Calculated properties

With RPBE-D3//r²SCAN+rVV10, we obtain for HCOOH adsorbed on α-cristobalite SiO2(101) with 2.4 OSiMe3 and 2.4 OH per nm² (coverage 0.61 per nm², intact) (remark: not checked against measurements; distant slab atoms move, so it may depend on the cell's size; one of several forms of this termination; at best metastable, as a reacted form is lower in r2SCAN+rVV10) a ΔE_ads (negative means binding) of -0.58 eV.